First-principles data

crystal & space group & method & result \\
\hline
Ir₁₁Zn₆B₅ & Pmm2 & r2SCAN meta-GGA & mean Bader charge (Ir) -0.48 e; mean Bader charge (Zn) 0.67 e; mean Bader charge (B) 0.26 e \\
Cs₅Pb₂S₄ & C2/m & r2SCAN+rVV10 & mean Bader charge (Cs) 0.76 e; mean Bader charge (Pb) 0.52 e; mean Bader charge (S) -1.21 e \\
Y₅Mg₄Al₄ & I4/m & r2SCAN meta-GGA & mean Bader charge (Y) 1.32 e; mean Bader charge (Mg) 1.22 e; mean Bader charge (Al) -2.87 e \\
NiCr5O9 & P-3 & r2SCAN+U & mean Bader charge (Ni) 1.37 e; mean Bader charge (Cr) 1.90 e; mean Bader charge (O) -1.21 e \\
Cu2InGaTe4 & I-42m & r2SCAN+rVV10 & mean Bader charge (Cu) 0.21 e; mean Bader charge (In) 0.80 e; mean Bader charge (Ga) 0.68 e; mean Bader charge (Te) -0.47 e \\
La₂Rh₃Ir₂B₄ & Fmmm & r2SCAN meta-GGA & mean Bader charge (La) 1.58 e; mean Bader charge (Rh) -0.50 e; mean Bader charge (Ir) -0.59 e; mean Bader charge (B) -0.12 e \\
Ag₃MnO₄ & C2/c & r2SCAN+U & mean Bader charge (Ag) 0.67 e; mean Bader charge (Mn) 1.94 e; mean Bader charge (O) -0.99 e \\
DyNi₁₂B₆ & R-3m & r2SCAN meta-GGA & mean Bader charge (Dy) 1.79 e; mean Bader charge (Ni) -0.01 e; mean Bader charge (B) -0.28 e \\
Sc₄Pd₇Si₂ & Pbam & r2SCAN meta-GGA & mean Bader charge (Sc) 1.63 e; mean Bader charge (Pd) -0.98 e; mean Bader charge (Si) 0.17 e \\
La2Fe3Sn5 & C2/m & r2SCAN meta-GGA & mean Bader charge (La) 1.42 e; mean Bader charge (Fe) -0.10 e; mean Bader charge (Sn) -0.51 e \\
Cu3Zn13 & Amm2 & r2SCAN meta-GGA & mean Bader charge (Cu) -0.15 e; mean Bader charge (Zn) 0.04 e \\
Li6CaCl8 & Fm-3m & r2SCAN meta-GGA & mean Bader charge (Li) 0.92 e; mean Bader charge (Ca) 1.55 e; mean Bader charge (Cl) -0.88 e \\